Simulation summary

## NiSi2S5 (C2/m, monoclinic)
r2SCAN+rVV10 results
computed least direct gap: 1.06 eV

## Ag2SeO3 (P2_1/c, monoclinic)
HSE results
computed least direct gap: 3.48 eV
density: 6.13 g/cm³
energy above competing phases: -40 meV/atom
experimental value: density = 5.93 g/cm³ (298 K)

## SrAgTiNbO6 (R3)
r²SCAN results
computed least direct gap: 2.37 eV

## Na4Cu2NiF10 (P-1, triclinic)
HSE results
computed least direct gap: 4.25 eV